Calculated properties

ordered MoOBr1.5Cl2.5 (No. 1) was studied in DFT (LDA) (remark: doubtful: it includes the strain energy of another functional's geometry), where its formation enthalpy equals -1.4 eV/atom.
FePd2Au (P4/mmm) was studied in vdW-DF-cx (remark: doubtful: it includes the strain energy of another functional's geometry), where its formation enthalpy equals -0.1 eV/atom.
Within r²SCAN+SOC, C1 Hf1 N2 Nb2 (No. 107) (remark: doubtful: it includes the strain energy of another functional's geometry) is found to have a formation enthalpy of -1.3 eV/atom.
La4 P1 Pd1 S1 Se1 (No. 10) was studied in MS1, where its formation enthalpy equals -1.7 eV/atom.
As2 S5 (No. 43) was studied in r²SCAN+SOC, where its formation enthalpy equals -0.1 eV/atom. In the lab, As2 S5 (amorphous) shows a formation enthalpy of -146 kJ/mol (298.15 K).
Within AM05, Ni1 Pd9 Sn2 (No. 123) (remark: not the ground state; doubtful) is found to have a formation enthalpy of -0.3 eV/atom.
Within DFT-PBEsol, ordered Ca3Sn0.25Si0.75O (No. 6) is found to have a formation enthalpy of -1.6 eV/atom.
Ba2BiSbO6 (C2/m) was studied in DFT (LDA), where its formation enthalpy equals -2.5 eV/atom.
Al1 Bi1 O3 (No. 12) was studied in DFT-HSE06, where its formation enthalpy equals -2.1 eV/atom.
Within optB88-vdW, Cu1 Mg1 Pd1 Zr1 (No. 216) (remark: doubtful: it includes the strain energy of another functional's geometry) is found to have a formation enthalpy of -0.4 eV/atom.
ordered CdSe0.2Te0.8 (No. 119) was studied in DFT (LDA) (remark: doubtful: it includes the strain energy of another functional's geometry), where its formation enthalpy equals -0.4 eV/atom.
Within PET-MAD-S 1.6 (machine-learned potential), Au1 Fr1 Se1 (No. 63) (remark: doubtful: it relaxed to a cell whose proportions differ from the given one's by over 8%) is found to have a formation enthalpy of -0.8 eV/atom.
stannite CuZn2InS4 (I-42m) was studied in DFT-PBEsol, where its formation enthalpy equals -0.7 eV/atom.
Within DFT-r2SCAN, Ag6 Ni1 Zn1 (No. 123) is found to have a formation enthalpy of 0.1 eV/atom.
Within DFT-HSE06, Cu4 Ir1 Ni1 (No. 123) (remark: doubtful: it includes the strain energy of another functional's geometry) is found to have a formation enthalpy of 0.2 eV/atom.
Within DFT-HSE06, Cu3 Ge5 K2 O14 (No. 2) (remark: doubtful: it includes the strain energy of another functional's geometry) is found to have a formation enthalpy of -1.5 eV/atom.